DFT results

The band of the C-H stretch of CH bonded to two C and O (2 modes per cell) at the reacting site after the step O-SiMe3* + [AlMe2(OiPr)]2 → O-Al2Me3(OiPr)2* + SiMe4 (earlier: SiMe3(NMe2) binds at O-H and loses NMe2 as HNMe2) on α-cristobalite SiO2(101) slab bearing 4.9 single silanols (≡Si-OH) per square nanometer of surface (1.6 nm² cell) was studied in r2SCAN+rVV10 (remark: such values missed their lab check in r2SCAN+rVV10; the product may have lower forms), where its harmonic wavenumber of the band's lowest mode equals 2999 cm-1, its harmonic wavenumber of the band's highest mode equals 3032 cm-1, its harmonic wavenumber (as seen by a field normal to the surface) equals 3019 cm-1 and its harmonic wavenumber (as seen by a field parallel to the surface) equals 3010 cm-1.
Within r2SCAN+rVV10, the band of the Hf-O stretch of OH bonded to Hf (mixed with the torsion of OH bonded to Hf; 3 modes per cell) at the reacting site before the step O-H* + HfI4 → O-HfI3* + HI on hydroxylated m-HfO2(-111) surface (OH coverage: 2.3 nm⁻² terminal, 2.3 nm⁻² bridging) (1.3 nm² cell) (remark: such values missed their lab check in r2SCAN+rVV10; less sure, as it couples to atoms that were held) is found to have a harmonic wavenumber of the band's lowest mode of 518 cm-1, a harmonic wavenumber of the band's highest mode of 542 cm-1, a harmonic wavenumber (as seen by a field normal to the surface) of 541 cm-1 and a harmonic wavenumber (as seen by a field parallel to the surface) of 535 cm-1.
The band of the antisymmetric deformation of CH3 bonded to N (mixed with the antisymmetric deformation of CH3 bonded to C; 6 modes per cell) at the reacting site after the step N-H* + Hf(NEtMe)4 → N-Hf(NEtMe)3* + HNEtMe on Si(100)-(2×1), with one NH2 and one H on each dimer, and every NH2 on the same side of the row (1.2 nm² cell) was studied in r2SCAN+rVV10 (remark: the product may have lower forms), where its harmonic wavenumber of the band's lowest mode equals 1454 cm-1, its harmonic wavenumber of the band's highest mode equals 1504 cm-1, its harmonic wavenumber (as seen by a field normal to the surface) equals 1470 cm-1 and its harmonic wavenumber (as seen by a field parallel to the surface) equals 1481 cm-1.